Simulation summary

| Formula | Symmetry | Method | Remark | E_form [eV/atom] |
|---|---|---|---|---|
| Pb7Si | P-43m | HSE06 | doubtful: it includes the strain energy of another functional's geometry | 0.3 |